Simulation summary

Formula	Symmetry	Case	Functional	Remark	Result
VTaO5	P21/c	n-type carriers	hybrid DFT (HSE06)	-	thermopower at 600 K for a doping level of 1e+21 cm⁻³ -52 μV K⁻¹
TiLaSbO6	P312	holes	HSE06 with spin–orbit coupling	The holes are so heavy that they may hop rather than move in bands, which the calculation assumes	thermopower at 600 K for a doping level of 1e+18 cm⁻³ 866 μV K⁻¹; thermopower at 600 K for a doping level of 1e+19 cm⁻³ 667 μV K⁻¹; thermopower at 600 K for a doping level of 1e+20 cm⁻³ 469 μV K⁻¹; thermopower at 600 K for a doping level of 1e+21 cm⁻³ 271 μV K⁻¹
HgZn3O4	Pmn21	holes	HSE06 with spin–orbit coupling	-	thermopower at 600 K for a doping level of 1e+18 cm⁻³ 708 μV K⁻¹; thermopower at 600 K for a doping level of 1e+19 cm⁻³ 510 μV K⁻¹; thermopower at 600 K for a doping level of 1e+20 cm⁻³ 318 μV K⁻¹; thermopower at 600 K for a doping level of 1e+21 cm⁻³ 154 μV K⁻¹
LaSbO4	P21/c	n-type carriers	r2SCAN with spin–orbit coupling	-	thermopower at 600 K for a doping level of 1e+21 cm⁻³ -34 μV K⁻¹
Bi2Ge3Te6	R3m	holes	r2SCAN with spin–orbit coupling	The undoped crystal's own electrons and holes change the coefficient by 10 μV/K or more up to 10²⁰ per cm³ at 300 K, up to 10²⁰ at 600 K and up to 10²⁰ at 900 K, and the second set's often at heavier doping and lower temperature too. Those values, of which some even have their sign reversed, hang on the overlap, and on giving electrons and holes the same relaxation time. r2SCAN can close a real gap. HSE06 gives these bands no gap	thermopower at 600 K for a doping level of 1e+19 cm⁻³ -17 μV K⁻¹
CaS3O10	P21/c	n-type carriers	HSE06 with spin–orbit coupling	-	thermopower at 600 K for a doping level of 1e+21 cm⁻³ -31 μV K⁻¹
AgLaO2	P63/mmc	holes	HSE06 with spin–orbit coupling	-	thermopower at 600 K for a doping level of 1e+18 cm⁻³ 821 μV K⁻¹; thermopower at 600 K for a doping level of 1e+19 cm⁻³ 622 μV K⁻¹; thermopower at 600 K for a doping level of 1e+20 cm⁻³ 424 μV K⁻¹; thermopower at 600 K for a doping level of 1e+21 cm⁻³ 225 μV K⁻¹
Pt2S3	R-3m	holes	HSE06 with spin–orbit coupling	-	thermopower at 600 K for a doping level of 1e+21 cm⁻³ 7 μV K⁻¹
ZnS	P3m1	n-type carriers	HSE06 with spin–orbit coupling	-	thermopower at 600 K for a doping level of 1e+18 cm⁻³ -376 μV K⁻¹; thermopower at 600 K for a doping level of 1e+19 cm⁻³ -191 μV K⁻¹; thermopower at 600 K for a doping level of 1e+20 cm⁻³ -60 μV K⁻¹
MgC2	P42/mnm	holes	HSE06 with spin–orbit coupling	-	thermopower at 600 K for a doping level of 1e+18 cm⁻³ 824 μV K⁻¹; thermopower at 600 K for a doping level of 1e+19 cm⁻³ 626 μV K⁻¹; thermopower at 600 K for a doping level of 1e+20 cm⁻³ 428 μV K⁻¹; thermopower at 600 K for a doping level of 1e+21 cm⁻³ 235 μV K⁻¹
marcasite-type FeSe2	-	holes	HSE06 with spin–orbit coupling	-	thermopower at 600 K for a doping level of 1e+18 cm⁻³ 560 μV K⁻¹; thermopower at 600 K for a doping level of 1e+19 cm⁻³ 363 μV K⁻¹; thermopower at 600 K for a doping level of 1e+20 cm⁻³ 178 μV K⁻¹; thermopower at 600 K for a doping level of 1e+21 cm⁻³ 58 μV K⁻¹
BiBaO2I	Cmcm	holes	HSE06 with spin–orbit coupling	-	thermopower at 600 K for a doping level of 1e+18 cm⁻³ 746 μV K⁻¹; thermopower at 600 K for a doping level of 1e+19 cm⁻³ 548 μV K⁻¹; thermopower at 600 K for a doping level of 1e+20 cm⁻³ 351 μV K⁻¹; thermopower at 600 K for a doping level of 1e+21 cm⁻³ 171 μV K⁻¹